First-principles data

r2SCAN+rVV10 gives 2H-WSe2 (P63/mmc) doped on the Se site to F/(F + Se) = 6.25% (2.0×10²¹ cm⁻³) (bulk layered crystal, periodic array of neutral dopants, at the undoped r2SCAN+rVV10 lattice, site symmetry m) (remark: not checked against measurements; another form is close in energy, and other methods may prefer it) an average first-shell distance around fluorine of 2.378 Å, a length of the shortest bond to fluorine of 2.169 Å, a longest bond distance from F to its first coordination shell of 2.797 Å, a displacement Δr of F relative to the host lattice site of 0.48 Å, a total spin moment per impurity of 1 μB and a mean radius R_1 of the replaced atom's first coordination shell in the dopant-free host of 2.533 Å. r2SCAN+rVV10 gives 2H-MoTe2 (P63/mmc) doped on the Te site to F/(F + Te) = 6.25% (1.6×10²¹ cm⁻³) (bulk layered crystal, periodic array of neutral dopants, at the undoped r2SCAN+rVV10 lattice, site symmetry 3m) (remark: not checked against measurements; another form is close in energy, and other methods may prefer it) an average first-shell distance around fluorine of 2.260 Å, a displacement Δr of F relative to the host lattice site of 0.25 Å, a total spin moment per impurity of 0.84 μB, a mean radius R_1 of the replaced atom's first coordination shell in the dopant-free host of 2.722 Å, a mean Δa/a_0 (free cell) of -0.786 % and a relative c-axis expansion expected on cell optimization of 0.270 %.